First-principles data

Calculations on trihydrido(trimethylamine)aluminium adsorbed on a full inhibitor layer of (dimethylamino)trimethylsilane (bound by SiMe3(NMe2) → SiC5H14N* + ½ H2; 1.9 per nm²), less one molecule per cell, on pristine Ru(0001) (A = 1.57 nm² per cell) with r2SCAN+rVV10 yield a nearest-neighbor distance from the molecule's Al to surface Ru of 2.40 Å, a precursor Al height above the top non-hydrogen atom of the undisturbed layer of -2.8 Å and a net molecular charge in the adsorbed state (Bader partitioning) of 0.80 e.